Calculated properties

## Ag2Te2O7 in Imma, V substituting for Te (site 2 of 2), 1 in 8
DFT-HSE06 results
D(E) averaged from about 0.4 eV below to about 0.4 eV above EF: 0.153 states/eV per atom

## Ge2 Ni2 Pd1 Pt1 Si2 in No. 6
MACE-MPA-0 (machine-learned potential) results
Hill-averaged shear modulus GH: 57.17 GPa
aggregate Young's modulus Y (VRH): 151.0 GPa
maximum phonon frequency at Γ (simulation cell): 354.9 cm⁻¹
formation energy referenced to the Pm phases of PtPdNi2Ge4 and PtPdNi2Si4: 10.25 meV/atom
Poisson's ratio (Hill): 0.321
longitudinal sound speed in the polycrystalline material: 4.913 km/s

## Al1 Fe6 Ge1 in No. 123, Zn-for-Ge substitution (Zn_Ge), 1 in 4
PBEsol+DMFT results
largest local d moment surviving at long times in the paramagnet: 1.740 μ_B
instantaneous d-shell moment (maximum over sites): 2.295 μ_B

## Ag2 Br2 Cl3 Cs3 (100) surface in No. 139, 5.1 Å film
DFT-r2SCAN results
ionization energy: 5.7 eV